Formula, Space group, Case, Functional, Remark, Result
WNi7, P-6m2, -, RPA@r²SCAN, -, formation energy 0.03 eV/atom
plutonium diselenide, P4/nmm, (001) plane strained biaxially by +1.5%, DFT (PBEsol), -, unit cell dimension a 4.100 Å; unit cell dimension c 7.986 Å; ρ_calc 9.944 g/cm^3; mean nearest-neighbour (NN) spacing 2.912 Å; min. Se–1NN distance 2.899 Å; longest Se bond length in the first coordination shell 3.010 Å
Mo2Co5NiAl4, I4/mmm, -, HSE06 hybrid DFT, -, formation energy -0.17 eV/atom
MnAuIn, I4mm, -, DFT-LDA, -, net spin moment 1.17 Bohr magnetons per atom
CdGe2O5, P-1, -, DFT (PBEsol), -, formation energy -1.62 eV/atom
HfMnRhNi, P-42m, -, DFT (PBEsol), -, ρ_calc 11.38 g/cm^3; mean nearest-neighbour (NN) spacing 2.626 Å; unit cell dimension a 6.346 Å; unit cell dimension c 5.723 Å; mean bond length between the Ni site and its 14 nearest neighbours 2.837 Å
Hg3Zn4Te7, Cm, -, r²SCAN+SOC, doubtful: it includes the strain energy of another functional's geometry, formation energy -0.41 eV/atom
Ag2CdSiSTe3, P1, "P1 ordering, 50% unlike pairs", r2SCAN meta-GGA, -, hole eff. mass (directional harmonic avg.) 0.384 m0; energy per atom referenced to the Cm-ordered phase with 67% unlike pairs 3.633 meV atom⁻¹